First-principles data

tetragonal W2N (tungsten nitride) (space group I41/amd), random distribution of Cl on the N sublattice, 9% of N sites, equivalent to 3.1 per 100 total lattice sites / GGA-PBEsol (remark: a cell changed shape, which a film might not allow) / typical nearest-neighbour Cl–Cl separation 4.94 Å / typical interatomic distance from chlorine to the closest nitrogen atom 2.66 Å / typical interatomic distance from chlorine to the closest tungsten atom 2.26 Å / typical nearest-neighbour N–N separation 2.79 Å / typical interatomic distance from nitrogen to the closest tungsten atom 2.09 Å / typical nearest-neighbour W–W separation 2.73 Å